First-principles data

According to optB88-vdW//rev-vdW-DF2, the reaction Ru(dmbd)(CO)* → Ru(CO)* + dmbd* on Ru(0001) (dmbd: 2,3-dimethylbutadiene) (remark: this method puts whole depositions too far uphill) has a ΔrE for separately adsorbed species of 0.17 eV.